PET-MAD-S 1.6 (machine-learned potential) run on Na3ScI6 in Fm-3m, at 1.5 GPa finished: volume = 38 Å³ per atom